Crystal & Symmetry & Functional & Result \\
\hline
Sr2IrO4 & I4/mmm & time-dependent r2SCAN & main peak of electron energy loss by TDDFT 32.2 eV \\
Tl$_{2}$ZnSnS$_{4}$ & I$\bar{4}$2m & r2SCAN+rVV10 & bulk modulus 36 GPa \\